Calculated properties

crystal & case & functional & remark & Ru 3d5/2 core-electron binding energy (CEBE) from E$_{F}$ on a scale anchored to one measured line [eV] & ruthenium 3d5/2 core-electron binding energy shift (ΔCEBE) from the same level in the substrate [eV] & initial-state contribution to the substrate-referenced ruthenium 3d5/2 binding-energy shift [eV] & final-state (screening) contribution to the Ru 3d5/2 binding energy shift from the substrate line [eV] \\
\hline
Ru(0001)-p(2×2)-O (θ = 1/4, hcp sites) & surface Ru atom (bonded to O and 9 Ru, and to 2 C of the adsorbate; 0.9 Å below the adsorbate-free surface's top heavy atom) beside intact adsorbed RuCpEt(CO)2, adsorption density 0.99 nm⁻² & r²SCAN ΔSCF on r²SCAN+rVV10 geometries & its lab check passed, but had no case like this; at best metastable, as a reacted form is lower & 280.12 & 0.12 & 0.19 & -0.07 \\